Simulation summary

Formula	Case	Functional	Remark	Result
gaseous TiI2	-	PBE0-D3(BJ)	-	energy of the broken-symmetry singlet relative to the triplet 40.3 kJ/mol
gas-phase reaction Al(NH2)2(NMe2) → Al(NH2)(NMe2) + NH2	-	a collision-limit estimate on ωB97M(2)//PBE0-D3(BJ)	not checked against measurements	log10 of an upper bound on the high-pressure rate constant in s⁻¹ (200 °C) -31.1; log10 of an upper bound on the high-pressure rate constant in s⁻¹ (300 °C) -22.5; log10 of an upper bound on the high-pressure rate constant in s⁻¹ (400 °C) -16.5
free-standing ZrO2 slab (parent phase: polar orthorhombic Pca21, orientation: (011), cation layers: 6)	spontaneous polarization along c, positive termination gains 1 F⁻ and negative termination has 1 O swapped for F, both per 38 Å²	r2SCAN+rVV10	not checked against measurements	mean cation Bader charge in cation layer 1 (counted from the polarization's positive face) 2.65 e; mean cation Bader charge in cation layer 2 (counted from the polarization's positive face) 2.66 e; mean cation Bader charge in cation layer 3 (counted from the polarization's positive face) 2.68 e; mean cation Bader charge in cation layer 4 (counted from the polarization's positive face) 2.67 e; mean cation Bader charge in cation layer 5 (counted from the polarization's positive face) 2.70 e; mean cation Bader charge in cation layer 6 (counted from the polarization's positive face) 2.63 e
H adatom on the Ru(0001) surface with an initial CO areal density of 3.9 nm⁻²	cell cross-section 1.02 nm^2	RPBE//rev-vdW-DF2	the same calculation in rev-vdW-DF2 missed its lab check on clean surfaces	formation energy (against H2(g)) -0.40 eV; change in adsorption energy from the clean surface (positive if weaker) 0.07 eV
Si-I	Nb_Si, charge -1, spin 1, about Td symmetry, nucleus: Si with 4 Si at 2.34 to 2.36 Å, 3.89 Å from the atom with the most spin, mean of 12 alike	PBEsol on HSE06 geometries	the isotropic part lacks core polarization	isotropic ²⁹Si hyperfine coupling a -26.2 MHz; axial ²⁹Si hyperfine coupling b (A∥ = a + 2b) -0.61 MHz
adsorbate-free Co (0001) facet	C atom (in C2H5; bonded to 3 H and C, and to Co of the surface) of reacted EtI (split into C2H5 (on Co) and I (on Co)), θ = 1.19 nm⁻²	PBEsol ΔSCF on r2SCAN+rVV10 geometries	its lab check passed, but had no case like this; other products may be lower	core-level C 1s binding energy (from the Fermi level, calibrated to one measured line) 284.68 eV
a free-standing (001) film of 6 cation layers cut from anatase (I41/amd) TiO2	2×2 cell, with 1 H2O taken up on each face per 57 Å² cell	r2SCAN+rVV10	not checked against measurements	effective coordination number in cation layer 1 (counted from the surface, mean of both faces) 4.4; effective coordination number in cation layer 2 (counted from the surface, mean of both faces) 6.0; effective coordination number in cation layer 3 (counted from the surface, mean of both faces) 6.0
the gas-phase dissociative ionization e⁻ + VO(NH2) → V(NH2)⁺ + O + 2 e⁻	-	CCSD(T)//ωB97X-D3(BJ)	not checked against measurements; some of this molecule's thresholds have a large triples correction	thermochemical threshold energy at 0 K 13.09 eV